First-principles data

Task: estimate the TASK on r2SCAN+rVV10 geometries result for (001)-oriented polar orthorhombic ZrO₂ (space group Pca2_1) between short-circuited (0001)-oriented zirconium electrodes (8-cation-plane film, Zr (hcp) strained to match, abrupt contacts, single-domain state, P vs. cubic fluorite) (remark: the same calculation in r2SCAN+rVV10 missed its lab check; the electrode is strained by up to 6.2%; an electrode reconstructed; includes any change in the interface's bonding).
Answer: n-type SBH difference between polarization states (away from minus toward the electrode) -0.13 eV